Calculated properties

When hydroxylated bixbyite Y2O3(111), with 3.1 bridging OH per nm², after adsorbing 2.1 HCl per nm² (1.94 nm² cell) is calculated with r2SCAN+rVV10 (remark: a rebuilt layer, which a real surface needn't reach; from a provisional projection), the pre-modification mean ICOHP of the back bonds to Y that survive, at surface O that becomes bonded to 1 added H is -4.30 eV and the bond-averaged ICOHP for intact back bonds from surface O with 1 added H to neighboring Y, after modification is -2.56 eV.